Calculations on Fr2ZnCdSbAs [Cm] with r2SCAN yield a vt (polycrystal) of 1.582 km s⁻¹ and a Debye temperature (elastic) of 156.6 K.
Calculations on Sc8As2Se5S [#71] with PET-OMAD-S (machine-learned potential) yield a vt (polycrystal) of 3.089 km s⁻¹ and a Debye temperature (elastic) of 381.5 K.
With SevenNet-l3i5 (machine-learned potential), we obtain for Sc4Ir2CuAgAl8 [#8] a vt (polycrystal) of 2.257 km s⁻¹ and a Debye temperature (elastic) of 293.3 K.
With PBEsol, we obtain for SrPbZr3O8 [#8] a vt (polycrystal) of 2.696 km s⁻¹ and a Debye temperature (elastic) of 361.8 K.
Calculations on Mo3WPt8 [Immm] with EAM (force field) yield a vt (polycrystal) of 1.645 km s⁻¹ and a Debye temperature (elastic) of 218.8 K.
Calculations on Mn2CoNi12 [#12] with MACE-MPA-0 (machine-learned potential) yield a vt (polycrystal) of 3.155 km s⁻¹ and a Debye temperature (elastic) of 469.6 K.
Calculations on LiAgMn2TiSe6 [#149] with MACE-MPA-0 (machine-learned potential) yield a vt (polycrystal) of 1.575 km s⁻¹ and a Debye temperature (elastic) of 192.5 K.
Calculations on Ir2RhS8 [#2] with PET-MAD-S 1.6 (machine-learned potential) yield a vt (polycrystal) of 3.296 km s⁻¹ and a Debye temperature (elastic) of 424.6 K.